Simulation summary

crystal; symmetry; system; functional; remark; result
substitutional S on the Al site at the metastable variant of the Σ5 (310)[001] symmetric tilt grain boundary in θ-CuAl2; -; one solute atom per 0.91 nm²; DFT (PBEsol); not checked against measurements; ΔW_sep per solute atom (Rice-Wang), solute at the most stable site of either fracture surface, negative for embrittlement -0.45 eV
reaction Ru(dmbd)(CO)3* → Ru(CH3C(CH)C(CH2)CH3)(CO)3* + H* on Ru(0001) precovered with 7.5 NH per nm²; -; 1.59 nm² cell, dmbd: 2,3-dimethylbutadiene; RPBE//rev-vdW-DF2; the reactant is unbound in this method, so this means little; energy barrier for the surface reaction from the adsorbed initial state 0.88 eV
Cu monomer on a monolayer of Ta strained pseudomorphically to W(110); -; -; r2SCAN+rVV10; "this method missed its lab check on metal adatoms; the added element's arrangement is assumed"; adsorption energy relative to the free atom (negative = bound) -3.984 eV
SiO2/Si(001) structure after nitridation; -; "O atom (bonded to 2 Si at 1.61 to 1.64 Å with an angle of 149°; 2.0 Å from the defect's centre; 0.3 Å into the amorphous SiO2 from the interface) at a regular Si-Si bond with added 2 H (charge 0; 1.3 Å into the Si from the interface) in a stack"; HSE06 hybrid DFT; one small model of the interface; oxygen partial atomic charge (IAO scheme, ground state) -0.90 e
Ir-site Cl at the [1-10] symmetric tilt Σ3 (111) grain boundary in CsCl-type IrAl; -; one solute atom per 0.62 nm²; r2SCAN meta-GGA; "not checked against measurements; the fracture surfaces are metastable"; "ΔW_sep per solute atom (Rice-Wang), solute at the most stable site of either fracture surface, negative for embrittlement -4.38 eV; change in the Griffith work of interfacial separation due to the solute (most stable site on either fracture surface) -1.13 J m-2; E_seg^FS (substitutional in bulk IrAl → lowest-energy site on either fracture surface, negative = bound) -7.34 eV"
In-N bond breaking by HF2⁻(aq) in InN modeled as an In(OH)F(H2O)-NHIn(OH)2(H2O) cluster; -; 3 further explicit waters, etchant at 1 mol/L, an alternative to the lowest path found, a path on which the metal first binds the new group; LC-ωPBE-D3(BJ)/SMD//B3LYP-D4; "this method missed its lab check; the metal has fewer neighbors than in many solids, so may react far more easily than its film; the metal may hold too few waters; ωB97M-V's barriers on metals are below measured ones; forms with a further bridge, which can be much lower, were left out"; free energy of activation ΔG_act (25 °C, max. rise from reactants or any prior minimum) 78.8 kJ mol⁻¹
corundum (alumina); -; H_i–F_O pair, charge +1, spin 1/2, about C1 symmetry, nucleus: F with 4 Al at 1.93 to 2.20 Å and 1 H at 2.01 Å, part of the defect, 2.01 Å from the atom with the most spin; PBEsol on HSE06 geometries; this charge is never the stable one; spin density integrated over the atom's Voronoi cell 0.034 electrons
α-gallium nitride; -; point defect B_Ga; r2SCAN meta-GGA; -; boron Bader net charge at a total defect charge of 0 2.20 e
the gas-phase dissociation Ti(OtBu) → Ti + OtBu; -; -; B2GP-PLYP-D3(BJ)//ωB97X-D3(BJ); "not checked against measurements; a ground state's spin is unsure; spin-contaminated"; D_0 3.98 eV
diamond cubic silicon; -; H_i–C_i pair, in its lowest form at each charge; HSE06 hybrid DFT; -; "ε(0/-) − Ev 1.05 eV; ∂(ε(0/-1) − E_VBM)/∂P -20 meV/GPa; pressure coefficient of the energy separation from the (0/-1) level up to the CBM 2 meV/GPa"
one P-for-Si substitution 5.6 Å deep in ZrSi2(021) with Si termination; -; axes c < a < b; RPBE on rescaled rev-vdW-DF2 geometries; the same calculation in rev-vdW-DF2 missed its lab check on pure metals; P-on-Si defect formation energy E_f (chemical potentials: gas-phase PH3 − 3/2 H2 for P, elemental solid for Si) -0.17 eV
gas-phase reaction HfCp2Cl2 + HOSiH2OSiH2OH → Hf(OSiH2OSiH2OH)Cp2Cl + HCl; -; "second reactant: a molecular model of a pair of neighbouring silanols; surface modeled: silica"; ωB97X-D3(BJ); -; "newly formed Hf–O bond distance in product 1 1.97 Å; Mayer bond order between the newly bonded Hf and O atoms in the first product 0.96; first product's Hirshfeld charge on hafnium 0.59 e; r_H–Cl (new bond in product 2) 1.28 Å; Mayer bond order (MBO) of the newly formed H–Cl bond in the second product 0.99"
monoclinic hafnium oxide; P21/c; point defect Ru_i, net spin 2 μB at charge +4 and 1 μB at charge +3; HISS; "an unsure charge correction; this method missed its lab check"; "ε(4+/3+) − Ev 1.30 eV; Ec − ε(4+/3+) 5.28 eV"
amorphous SiO2 surface at a coverage of 4.1 Si-CH3 groups per nm²; -; "C atom (in a molecule with no bond to the surface; bonded to 3 F and C) of intact adsorbed CF3COOH, coverage 0.69 per nm²"; r2SCAN ΔSCF on r2SCAN+rVV10 geometries; "not checked against measurements; one small patch, and a learned potential made the glass"; "ΔBE(C 1s) vs. C bonded to 3 F and C in CF3COOH(g) -1.32 eV; C 1s BE shift due to initial-state effects (ref. C bound to 3 F and C in CF3COOH vapour) -0.39 eV; core-hole screening contribution to the C 1s binding energy shift with respect to C bound to 3 F and another C in gaseous CF3COOH -0.93 eV"
ferroelectric Pca2_1 Hf0.5Zr0.5O2(001) film sandwiched between Ru(0001) electrodes under short-circuit conditions; -; 8 cation planes thick, ordered alloy, hcp Ru strained to fit the film, abrupt single-domain model, polarization counted from cubic fluorite; r2SCAN+rVV10; "the same calculation in HSE06 missed its lab check; the electrode is strained by up to 5.9%"; "Φn (P pointing away from the interface) 2.14 eV; Schottky barrier for electrons ΦBn (P toward the contact) 2.35 eV; hole injection barrier at the electrode from which the polarization points away 2.48 eV; EF − EV at the interface that the polarisation points towards 2.27 eV"
underdense amorphous InGaZnO4 of density 4.75 g/cm³; -; Ga atom (bonded to 4 O at 1.81 to 1.87 Å), defect-free, quenched sample 4; HSE06 on r2SCAN geometries; "such values missed their lab check; a learned potential made the glass"; ⁷¹Ga quadrupole coupling C_Q (eQV_zz/h) -19.6 MHz
gaseous IF3⁻; -; doublet, anion of: iodine trifluoride; ωB97X-D3(BJ); -; zero-point vibrational energy 0.104 eV
gaseous Sn(hmds)2⁺; -; doublet, cation of: bis(bis(trimethylsilyl)amido)tin; ωB97X-D3(BJ); -; "Hirshfeld partial charge on tin 0.69 e; Hirshfeld charge on each bis(trimethylsilyl)amido ligand 0.15 e; Hirshfeld spin density on Sn 0.43; Hirshfeld spin population on each bis(trimethylsilyl)amido ligand 0.27"
reaction NiCp2(g) + 4 SiH3Cl(g) → NiSi2(s) + 2 CpH(g) + 2 SiCl2(g) + 5 H2(g); -; -; rev-vdW-DF2; this method missed its lab check, putting depositions too far uphill; "reaction energy without zero-point or thermal corrections 0.28 eV; Gibbs free energy of reaction at 200 °C and 1 bar partial pressure of each gas -2.15 eV; Gibbs free energy of reaction at 300 °C and 1 bar partial pressure of each gas -2.62 eV; Gibbs free energy of reaction at 400 °C and 1 bar partial pressure of each gas -3.09 eV"
HN(CH3)2(ads) on NiSi(111) with Ni/Si termination; -; -; detailed balance with unit sticking on optB88-vdW//rev-vdW-DF2; the same calculation in rev-vdW-DF2 missed its lab check on binding energies; "common logarithm of the desorption rate coefficient k_des in s⁻¹ at 200 °C 1.7; common logarithm of the desorption rate coefficient k_des in s⁻¹ at 300 °C 4.4; common logarithm of the desorption rate coefficient k_des in s⁻¹ at 400 °C 6.2"
amorphous Al2O3 film on amorphous Si3N4; -; "Al atom (bonded to 3 O at 1.74 to 1.80 Å and 1 N at 1.88 Å; 1.4 Å into the amorphous Al2O3 from the interface) in a stack"; HSE06 ΔSCF; "atoms' shifts narrowly missed their lab check; one small model of the interface; the frozen core made Al's shifts 12% off in test molecules"; Al 2p chemical shift from the average binding energy in the bulk-like region of the amorphous Al2O3 0.13 eV
iridium monosilicide; Pnma; random substitution of iridium by silicon, 6.0 per 100 lattice sites, or 12% of the Ir sites; LDA on PBEsol geometries; a cell changed shape, which a film might not allow; N(EF) 0.23 states/(eV atom)
an extra Cl atom in amorphous Ru50Ta50; -; mean over cells; r2SCAN meta-GGA; "not checked against measurements; a site's energy may be too low, if the glass itself settled; a learned potential made the glass"; zero-point correction to the solution energy at the most stable site (from Cl2 gas) 0.03 eV
beta-Si3N4; P63/m; interstitial As, charge +2, 1 unpaired electron, no free-carrier scattering, 1e20 defects/cm³; PBEsol (partly with r2SCAN force constants) + T-matrix and Boltzmann transport; "the same calculation in r2SCAN missed its lab check on dopants that give free carriers; the defect's scattering is probably a little low; leaves out scattering by the defect's spin or reorientation; this method makes the pure crystal's conductivity far too high; rough, as an atom is too loosely held to be harmonic"; "κL (⊥ c, 300 K) 69.1 W/mK; lattice contribution to the thermal conductivity in the c direction at room temperature 157 W/mK"
gaseous B(OH)⁺; -; doublet, cation of: hydroxoboron; ωB97X-D3(BJ); -; "harm. freq. (mode 1/4, ascending) 216 cm-1; harm. freq. (mode 2/4, ascending) 237 cm-1; harm. freq. (mode 3/4, ascending) 1858 cm-1; harm. freq. (mode 4/4, ascending) 3779 cm-1"
the gas-phase dissociative ionization e⁻ + CrO2Cl → CrOCl + O⁺ + 2 e⁻; -; -; CCSD(T)//ωB97X-D3(BJ); "not checked against measurements; some of this molecule's thresholds have a large triples correction; spin-contaminated"; thermochemical onset at 0 K 18.27 eV
SiH3SiHSiH3(a) → SiH3SiH(a) + SiH3(a) on the (110) face of CsCl-prototype RuSi terminated by both Ru and Si; -; -; RPBE//rev-vdW-DF2; "a bond is so stretched that an adsorbate may be little more than its pieces; the surface itself rearranges; only an estimate, as no saddle converged"; energy barrier for the surface reaction from the adsorbed initial state 0.76 eV
antipolar orthorhombic (Pbca) ZrO2 with Ca on 3.12% of the cation sites and compensating vacancies on 1.56% of the O sites; -; clamped to the polar phase's (111) plane at +1% biaxial strain, in its own lowest orientation, one quasi-random Zr31CaO63 cell; DFT (PBEsol); not checked against measurements; relative energy with respect to the ferroelectric Pca2_1 film -4.2 meV per formula unit
amorphous SiO2 on amorphous InGaZnO4 (model 2); -; "O atom (bonded to 2 Si at 1.60 to 1.61 Å with an angle of 148°; 5.7 Å into the amorphous SiO2 from the interface) in a stack"; HSE06 hybrid DFT; one small model of the interface; oxygen partial atomic charge (IAO scheme, ground state) -0.93 e
Me-amd* + BH* formation from BHN(C(CH3)(NCH3))(CH3)* on a (111)-oriented Rh surface; -; Me-amd: N,N'-dimethylacetamidinate; harmonic transition-state theory on optB88-vdW//rev-vdW-DF2; "the same calculation in rev-vdW-DF2 missed its lab check on barriers; only an estimate, as no saddle converged"; "lg(k_fwd/s⁻¹) at 200 °C 6.6; lg(k_fwd/s⁻¹) at 300 °C 8.0; lg(k_fwd/s⁻¹) at 400 °C 8.9; log10 of the backward rate constant in site⁻¹ s⁻¹ at 300 °C and unit coverages 8.6"
manganese on the Al sublattice at the Σ3 (111)[1-10] symmetric tilt grain boundary in NiAl with the CsCl structure; -; 1.76 solute atoms per nm²; DFT (PBEsol); not checked against measurements; E_seg at the most stable site vs. the same site type in bulk NiAl (negative if bound) 0.00 eV
gaseous GaMe2(SH); -; name: dimethyl(sulfanyl)gallium; PBE0-D3(BJ)//ωB97X-D3(BJ); not checked against measurements; "IP_vert 9.46 eV; first adiabatic ionization energy 8.84 eV; adiabatic EA 0.21 eV; vertical detachment energy of the anion 1.14 eV"